We ran r2SCAN on gallium at the coincidence-lattice interface of copper (111) with the nitrogen-terminated (0001) face of WC-type TaN (one solute atom per 0.66 nm², matched at 4:3 surface cells, rotated by 30°, TaN strained by -0.6% and -0.6%) (remark: not checked against measurements; an idealized interface, with no sites tried inside the TaN; the fracture surfaces are metastable) and found that its solute segregation energy to the free TaN fracture surface relative to a substitutional site in bulk Cu (negative if bound) is -0.46 eV.

We ran r2SCAN on iron at the coincidence interface joining Cu(111) to bcc Ta(110) (one solute atom per 0.78 nm², matched at 14:10 surface cells, rotated by 10.2°, Ta strained by 3.1% and -2.7%) (remark: not checked against measurements; an idealized interface, with no sites tried inside the Ta; the conductor would break within itself first) and found that its ΔE_seg at the Ta fracture surface, referenced to the substitutional solute in bulk Cu (< 0 favors segregation) is -0.15 eV.

We ran r2SCAN on Ti at the coincidence interface of Cu(111) with Mo(110) (one solute atom per 1.11 nm², matched at 10:8 surface cells, rotated by 5.3°, Mo strained by 0.3% and -1.7%) (remark: not checked against measurements; an idealized interface, with no sites tried inside the Mo; the conductor would break within itself first) and found that its free-surface segregation energy of a solute from a substitutional site in bulk Cu to the Cu fracture surface (negative if bound) is -0.09 eV.

We ran r2SCAN on zirconium at a Σ = 19 (331)[1-10] symmetrical tilt boundary in an fcc copper bicrystal (one solute atom per 1.11 nm²) (remark: not checked against measurements) and found that its E_seg^FS (substitutional site in bulk Cu → most stable site on either fracture surface, negative = bound) is -0.57 eV.

We ran r2SCAN on fluorine at the coincidence-lattice interface of copper (111) with the titanium-terminated (111) face of TiN (one solute atom per 0.66 nm², matched at 4:3 surface cells, rotated by 30°, TiN strained by -2.4% and -2.4%) (remark: not checked against measurements; an idealized interface, with no sites tried inside the TiN; the conductor would break within itself first) and found that its free-surface segregation energy of a solute from a substitutional site in bulk Cu to the Cu fracture surface (negative if bound) is -2.42 eV.

When F at the coincidence interface between Cu(111) and bilayer graphene (one solute atom per 0.66 nm², matched at 12:13 surface cells, rotated by 16.1°, graphene strained by -1.5% and -1.5%) is calculated with r2SCAN+rVV10 (remark: not checked against measurements; an idealized interface, with no sites tried inside the graphene), the free-surface segregation energy of a solute from a substitutional site in bulk Cu to the Cu fracture surface (negative if bound) is -2.49 eV.

We ran r2SCAN on interfacial Nb at coincident Cu(111)/Ru(0001) (one solute atom per 0.72 nm², matched at 13:12 surface cells, rotated by 16.1°, Ru strained by -2.7% and -2.7%) (remark: not checked against measurements; an idealized interface, with no sites tried inside the Ru; the conductor would break within itself first) and found that its free-surface segregation energy of a solute from a substitutional site in bulk Cu to the Cu fracture surface (negative if bound) is -0.33 eV.